First-principles data

amorphous HfO<sub>2</sub> with 6.7 OH/nm², reaction OH* + PhPO3H2 → C6H6O3P* + H2O (with further changes of bonds; PhPO3H2 = phenylphosphonic acid), 1.19 nm² cell
functional: r2SCAN+rVV10
remark: not checked against measurements; one patch of a glass that a learned potential made; the gaseous product is hardly bound there
reaction energy with the products still adsorbed, referenced to the separated reactants: -2.03 eV

bare W(110), Zr atom (in C8H23N4Zr; bonded to H and 4 N, and to 2 W of the surface) of reacted Zr(NMe2)4 (split into C8H23N4Zr (on W) and H (on W)), coverage 0.88 per nm²
functional: PBEsol ΔSCF on r2SCAN+rVV10 geometries
remark: its lab check passed, but had no case like this; its calibration, in a metal, may not carry over; other products may be lower; less sure for a transition metal in a compound
Zr 3d5/2 core-level binding energy relative to E<sub>F</sub> (calibrated against one experimental peak): 179.89 eV

gas-phase ligand exchange Nb((CH3)3CN)(N(CH3)2)3 + SiH2Cl2 → Nb((CH3)3CN)(N(CH3)2)2Cl + SiH2ClN(CH3)2
functional: transition-state theory with Eckart tunneling on ωB97M-V//ωB97X-D3(BJ)
remark: not checked against measurements; overstated, as the saddle lies below the reactants
log₁₀ of the rate coefficient in cm³ molecule⁻¹ s⁻¹ at 100 °C in the high-pressure limit: -16.1
log₁₀ of the rate coefficient in cm³ molecule⁻¹ s⁻¹ at 200 °C in the high-pressure limit: -16.1
log₁₀ of the rate coefficient in cm³ molecule⁻¹ s⁻¹ at 300 °C in the high-pressure limit: -16.1
log₁₀ of the rate coefficient in cm³ molecule⁻¹ s⁻¹ at 400 °C in the high-pressure limit: -16.1

aqueous cleavage of the Si-O bond of Si(CH3)-O at a corner of the cage Si4O6, whose other corners bear H (a cluster model of a low-k organosilicate) by HF, 3 further explicit waters, etchant at 1 mol/L, associative path
functional: ωB97M-V/SMD//B3LYP-D4
remark: this method missed its lab check
electronic energy of the reactant complex relative to the isolated reactants: -20.8 kJ mol⁻¹
electronic energy of the first saddle point (Si–F bond making with H transfer) relative to the separated-reactant asymptote: 3.2 kJ mol⁻¹
electronic energy of the adduct intermediate relative to the separated reactants: -10.0 kJ mol⁻¹
electronic energy of transition state 2, where the silicon–oxygen bond breaks and 2 hydrogen transfers occur, relative to infinitely separated reactants: -2.4 kJ mol⁻¹
electronic energy ΔE of the product complex referenced to the free reactants: -96.7 kJ mol⁻¹

reaction RuH<sub>3</sub>(g) → RuH<sub>2</sub>(g) + H(g)
functional: ωB97M-V//ωB97X-D3(BJ)
remark: not checked against measurements
BDE at 0 K: 2.50 eV

gas-phase dissociative ionization e⁻ + CMe4 → tBu⁺ + CH3 + 2 e⁻, parent molecule: neopentane
functional: r2SCAN-D4//ωB97X-D3(BJ)
thermodynamic threshold energy at 0 K: 9.99 eV

gas-phase reaction AlHI2 → AlHI + I
functional: a collision-limit estimate on CCSD(T)//PBE0-D3(BJ) with Lindemann falloff
remark: not checked against measurements
log10 of the upper limit to the rate constant in s⁻¹ at 300 °C in 100 Pa of N<sub>2</sub>: -18.0

surface reaction hfac(ads) + CH<sub>3</sub>CH<sub>2</sub>OH(ads) → Hhfac(ads) + CH<sub>3</sub>CH<sub>2</sub>O(ads) on Cu(111), Hhfac: hexafluoroacetylacetone (enol), hfac: hexafluoroacetylacetonate
functional: rev-vdW-DF2
oxygen-hydrogen distance in the activated complex (bond being broken): 1.36 angstrom
O-H bond length in the transition state (forming bond): 1.12 angstrom
TS imaginary mode frequency with a frozen slab (absolute value): 538 cm⁻¹
transition-state net Bader charge of the adsorbate: -1.21 e
ZPE correction to E<sub>a</sub>,fwd: -0.13 eV

amorphous In-Ga-Zn oxide (In:Ga:Zn = 1:1:4), O atom (bonded to 1 In and 3 Zn; 3.64 Å from the defect) at interstitial H (charge +1; as a hydroxyl; nearest metals Zn at 2.3 Å, Ga at 2.4 Å, Ga at 2.7 Å, Zn at 2.8 Å and Zn at 3.2 Å)
functional: HSE06 on r2SCAN geometries
remark: such values missed their lab check; a learned potential made the glass; includes a lasting rearrangement of the glass
¹⁷O quadrupole coupling C_Q (eQV_zz/h): 2.17 MHz

substitutional fluorine impurity (F_O) in amorphous In-Ga-Zn-O of composition In:Ga:Zn = 1:2:1
functional: HSE
remark: a learned potential made the glass; not checked against measurements; the sites that gave a value needn't be typical
std. dev. of ΔE<sub>r</sub> among sites (O vacancy filling, reactant ½F<sub>2</sub>, charge state 0 to +1, Fermi level at the CB minimum): 0.42 eV
std. dev. of ΔE<sub>r</sub> among sites (O vacancy filling, reactant ½F<sub>2</sub>, charge state +2 to +1, Fermi level at the CB minimum): 0.45 eV

melt-quenched amorphous InGaZnO<sub>4</sub> (quench rate 3 K/ps), O atom (bonded to 1 Ga and 3 Zn; 3.05 Å from the defect) at an O vacancy (charge 0; the missing O was bonded to 1 Ga and 2 Zn; nearest metals Ga at 1.4 Å, Zn at 1.8 Å, Zn at 1.9 Å, Ga at 2.9 Å and Ga at 3.0 Å)
functional: LAK on r2SCAN geometries
remark: such values missed their lab check; a learned potential made the glass
¹⁷O quadrupole coupling C_Q (eQV_zz/h): 2.12 MHz

gaseous TiF4(OH2), name: aquatetrafluorotitanium
functional: B2GP-PLYP-D3(BJ)//ωB97X-D3(BJ)
remark: not checked against measurements
IP_vert: 13.99 eV
EA_vert: 0.28 eV
adiabatic electron affinity (optimised anion fragmented but still loosely held together): 1.64 eV
anion vertical detachment energy (anion consists of loosely bound fragments): 3.14 eV

reaction Ti(CH3)* → Ti* + CH3* on Si-terminated C54-TiSi2(111)
functional: optB88-vdW//rev-vdW-DF2
remark: the same calculation in rev-vdW-DF2 missed its lab check
activation energy from the adsorbed reactant: 0.37 eV

interstitial hydrogen in amorphous indium gallium zinc oxide (In:Ga:Zn = 2:1:3), 162-atom sample no. 3
functional: HSE06 + transition-state theory with r2SCAN prefactors
remark: a learned potential made the glass; the activation energy is too high, to judge by measurements
log D (base 10, D in cm²/s) for the +1 charge state at 100 °C: -17.4
log D (base 10, D in cm²/s) for the +1 charge state at 200 °C: -14.0
log D (base 10, D in cm²/s) for the +1 charge state at 300 °C: -11.8
log D (base 10, D in cm²/s) for the +1 charge state at 400 °C: -10.2

amorphous InGaZnO_x (In/Ga/Zn molar ratio 2/1/1), O atom (bonded to 2 In and 1 Zn; 3.26 Å from the defect) at an O vacancy holding two H (charge 0; as two H on metals; the missing O was bonded to 4 In; nearest metals In at 1.9 Å, In at 2.4 Å, In at 2.6 Å, In at 3.5 Å and In at 3.6 Å)
functional: LAK on r2SCAN geometries
remark: such values missed their lab check; a learned potential made the glass; includes a lasting rearrangement of the glass
¹⁷O quadrupole coupling C_Q (eQV_zz/h): -3.72 MHz

non-crystalline Ga<sub>2</sub>O<sub>3</sub>, Ga atom (bonded to 4 O; 3.79 Å from the defect) at an O vacancy (charge 0; the missing O was bonded to 3 Ga; nearest metals Ga at 1.4 Å, Ga at 1.5 Å, Ga at 2.3 Å, Ga at 3.2 Å and Ga at 3.6 Å)
functional: LAK on r2SCAN geometries
remark: such values missed their lab check; a learned potential made the glass
gallium-71 quadrupolar coupling C_Q: 18.6 MHz